r2SCAN+rVV10 gives (Al_Mg)_2(Li_Mg)_2 in rock-salt MgO, 16-f.u. cell (stress-free P4/mmm cell, most stable atomic arrangement found) (remark: not checked against measurements) a mean bond distance around Mg of 2.076 Å, a smallest nearest-neighbor distance around Mg of 2.034 Å, an effective number of neighbours coordinating magnesium of 6, a maximum displacement of magnesium atoms from their ideal sites of 0.04 Å, a mean bond distance around Li of 2.164 Å and a smallest nearest-neighbor distance around Li of 2.060 Å.